DFT results

Experiment gives unstrained Ta2Si (I4/mcm) a band gap of 0 eV (metallic, no gap). Calculations on ditantalum silicide (Ta$_{2}$Si) (I4/mcm) (+0.8% uniaxial strain along [100]) with HISS yield a calculated bandgap of 0.00 eV. With HSE06, we obtain for Cu$_{4}$P$_{3}$S$_{4}$ (P$\bar{1}$) (-0.8% biaxial strain in the (001) plane) a calculated lowest direct bandgap of 2.249 eV. With PBEsol, we obtain for Ga$_{5}$Sb$_{3}$N$_{5}$As$_{3}$ (Pm) an average first-shell bond length around the Sb site of 2.347 Å. With PBEsol, we obtain for LuCoC$_{2}$ (P4/nmm) (remark: without LO-TO splitting) a highest-frequency Γ mode without LO–TO splitting of 1156 cm^-1. Calculations on HfPd$_{8}$ (I4/mmm) with r2SCAN yield an E$_{form}$ of -0.46 eV per atom. With M06-SX, we obtain for α-zinc pyrovanadate (at 3 GPa) a calculated bandgap of 4.44 eV. With AM05, we obtain for Hf$_{2}$Cu$_{2}$PbSiAs$_{2}$ (P$\bar{4}$m2) an atomic volume of 16.9 Å³ per atom. Calculations on Mg$_{3}$MoN$_{4}$ (Pmn2$_{1}$) (+1.5% biaxial strain in the (010) plane) with PBEsol (remark: doubtful) yield a reciprocal of the direction-averaged inverse hole effective mass of 1.739 m₀. With SG4, we obtain for Hf2ZrGe2 (P4/mbm) an E$_{form}$ of -0.85 eV per atom. With HSE06, we obtain for Mg2Sn3O8 (C2/m) an atomic volume of 12.4 Å³ per atom. Calculations on Co$_{9}$CuSn$_{2}$ (P$\bar{3}$m1) with HSE06 yield a density of states within about 0.4 eV of the Fermi energy of 0.340 states/eV per atom, a spin polarisation of the electronic states near the Fermi level of -30.89 % and a largest local spin magnetic moment μ$_{spin}$ of 2.166 μB. Calculations on sodium hydrogen selenide (NaHSe) (P2$_{1}$/m) with PBE0 yield a calculated bandgap of 4.20 eV. Calculations on CuCoBr2I2 (P1) with PBEsol yield a total magnetic moment per atom of 0.00 Bohr magnetons per atom. Calculations on Pd$_{2}$Si$_{5}$GeP$_{4}$ (P1) (-4.5% uniaxial strain along [010]) with HSE06 yield a unit-cell parameter a of 4.924 Å, a unit-cell edge length b of 5.294 Å, a length of lattice vector c of 8.187 Å, a density ρ of 4.505 g/cm³, an average nearest-neighbour interatomic distance of 2.270 Å and a minimum first-shell distance around Si of 2.212 Å. Calculations on Al$_{2}$Ni (Pnma) with vdW-DF2 yield a density of states within about 0.4 eV of the Fermi energy of 0.259 states/eV per atom. Experiment gives unstrained InSe (γ, R3m) a band gap of 1.26 eV (single crystal, 300 K, direct). Calculations on indium monoselenide (InSe) (Pm$\bar{3}$m) (on the lattice of InTe) with GW (G₀W₀@PBEsol) yield a calculated bandgap of 0.00 eV.